Simulation summary

Crystal; Symmetry; Functional; Drude plasma energy ħω_p [eV]
AlTi2O4; Fd-3m; r²SCAN, from the optical spectrum; 1.69